Computed values

Within hybrid DFT (HSE06), near-interface oxygen vacancy in a-La2O3/a-HfO2 (2.2 Å into the amorphous HfO2 from interface 2, at a site bonded to 4 Hf) (remark: one site in one model; shallow levels aren't counted; the defect moves or rebonds away from this site; a lower structure may be missing) is found to have a stable charge state at the a-La2O3 VBM of 2 e and a most stable charge state when E_F lies at the CBM of a-La2O3 of -2 e. an O vacancy near the interface of amorphous La2O3 on amorphous SiO2 (6.1 Å into the amorphous La2O3 from interface 1, at a site bonded to 4 La) was studied in HISS (remark: one site in one model; shallow levels aren't counted; a nearby site is lower; a lower state of another sort isn't counted; includes a wider rearrangement of the stack; a lower structure may be missing), where its stable charge state at the a-La2O3 VBM equals 2 e and its most stable charge state when E_F lies at the CBM of a-La2O3 equals -1 e.